Simulation summary

r2SCAN+rVV10 with HSE06 band edges run on 2H-MoSe2 in P6_3/mmc, calcium incorporated on the molybdenum sublattice (Ca_Mo), using elemental reference phases for the atomic chemical potentials (remark: not checked against measurements) finished: formation energy ΔEf with the Fermi level at the center of the bandgap = 1.63 eV, lowest-formation-energy charge state at midgap = -1 e